DFT results

Crystal & Symmetry & Functional & Magnetic moment [μB per atom] \\
\hline
Ge2S4F & P21/c & DFT-r2SCAN & 0.00 \\